crystal; system; functional; remark; result
amorphous In-Zn oxide (In:Zn = 1:3); "O atom (neighbours Zn at 1.90 Å (which has 3 O), Zn at 1.95 Å (4 O), Zn at 2.02 Å (4 O), Zn at 2.16 Å (5 O); 2.62 Å from the defect) at an O vacancy holding one H (charge -1; as H on metal; the missing O was bonded to 2 In and 1 Zn; nearest metals Zn at 1.9 Å, In at 2.1 Å, In at 2.2 Å, Zn at 2.6 Å and Zn at 2.9 Å)"; r2SCAN ΔSCF; "not checked against measurements; a learned potential made the glass; it may ionize in a larger cell; metals trap two of the electrons, and in HSE06 such forms are almost never as stable as charge +1; without the cell's charged background, about 0.2 eV higher per unit of positive charge"; O 1s XPS binding energy shift vs. the mean over O atoms in the defect-free film 0.09 eV
AlH2(CH2CHCH2) adsorbed on the (10-11) facet of Ni2Al3 with Al as the terminating layer; -; optB88-vdW//rev-vdW-DF2; the same calculation in rev-vdW-DF2 missed its lab check on binding energies; "free energy of adsorption with harmonic vibrational contributions at 200 °C and 10 Pa -1.17 eV; free energy of adsorption with harmonic vibrational contributions at 300 °C and 10 Pa -0.87 eV; free energy of adsorption with harmonic vibrational contributions at 400 °C and 10 Pa -0.56 eV"
ZrO2 in the tetragonal P42/nmc phase; in-plane lattice fixed to the polar phase's (101) plane at +3% biaxial strain, most stable orientation of this phase; LDA; "the same calculation in r2SCAN+rVV10 missed its lab check; the tetragonal cell is distorted, and is tetragonal only on average"; film energy relative to the polar orthorhombic phase (Pca2_1) film -6.9 meV per formula unit
amorphous Ga-Zn-O with Ga:Zn = 1:1; O atom (neighbours Ga at 1.80 Å (which has 4 O), Zn at 1.98 Å (4 O), Ga at 2.02 Å (5 O)), undefected host, quenched structure no. 6, broadening width 1 eV, energies corrected to reproduce the experimental peak in ZnO; r2SCAN with half a core hole; "not checked against measurements; a learned potential made the glass"; "O K-edge XANES peak height (absolute cross section, peak 1 of 3) 1.18 Mb; cross section at the 2nd of 3 maxima in the O K-edge NEXAFS 0.90 Mb; O K-edge XANES intensity at the top of peak 3 of 3 (as a cross section) 0.83 Mb"